Calculated properties

Calculations on a neutral missing Mo atom (site 4 of 4) in TaWMo₄P₆ (P1, #1) (36-atom cell, from the pure elements) with r2SCAN+D3(BJ) yield a formation energy of 2.33 eV. With HSE06, we obtain for the (001) surface of Au6Cu5 (Immm) (5.9 Å film) (remark: doubtful: it includes the strain energy of another functional's geometry) a γ_surf of 1.04 J/m^2. With HSE12s, we obtain for the (112̄0) surface of PdNi₂InSb (P3m1, #156) (8.4 Å film) a workfunction of 4.70 eV. Calculations on an In dopant on a Rh site in L10 VRh (1 in 16) with r²SCAN yield a lattice constant a of 2.718 angstrom, a c of 3.681 angstrom, a mean dopant-site bond length (CN = 12) of 2.775 angstrom and a ΔV/V (per-atom volumes) of 1.514 %. Calculations on Y₆Au₅Sn (Cmmm, #65) with HSE06 yield an average DOS within approximately ±0.4 eV of the Fermi level of 0.477 states/eV per atom. Calculations on an I dopant on a S site (next to 3 Nb) in NbMoS₂Se₂ (Imm2, #44) (25% I) with optB88-vdW yield an average DOS within approximately ±0.4 eV of the Fermi level of 0.298 states/eV per atom. With TM, we obtain for BaBr₂ (barium bromide) (P31m, #157) a computed maximum gap around the Fermi energy of 3.868 eV and a computed gap between the highest occupied and lowest unoccupied levels of 3.868 eV. Calculations on the (110) surface of CsCl-type CaPd (Pm-3m) (7.4 Å film) with HISS yield a computed E_gap of 0.00 eV. Calculations on a nanosheet of HgPtCl₆ (C2/m, #12) (3 layers) with LDA yield a computed minimum direct energy gap of 1.161 eV. Calculations on a Mg dopant on a Cu site in Sr₂Cu₂CoO₂Se₂ (I4/mmm, #139) (1 in 8) with EV93 yield an average DOS within approximately ±0.4 eV of the Fermi level of 0.283 states/eV per atom, a spin polarization near the Fermi level of -79.64 %, a net spin magnetic moment per cell of 8.034 Bohr magnetons and a largest on-site spin moment of 2.007 Bohr magnetons. Calculations on a sheet of YBiO2I2 with HISS (remark: doubtful) yield an electron affinity (EA) of 4.19 eV. With HSE12, we obtain for a Ta dopant on an Y site in YPtSn (P31m, #157) (1 in 9) an average DOS within approximately ±0.4 eV of the Fermi level of 0.205 states/eV per atom. Calculations on Hg₂Zn₄SeTe₅ (Cm, #8) with r²SCAN yield a lattice constant a of 14.52 angstrom, a b-axis length of 4.379 angstrom and a c of 12.43 angstrom. With LDA, we obtain for MgScZn₃ (Cmcm, #63) a computed E_gap of 0.00 eV. Calculations on NbVAu₁₀ (C2/m, #12) with optPBE-vdW (remark: not the ground state) yield a cell volume per atom of 18.1 Å³ per atom. Calculations on the (111) surface of PaO2 (Fm-3m) (12.5 Å film) with PBEsol yield an average DOS within approximately ±0.2 eV of the Fermi level of 1.112 states/eV per atom.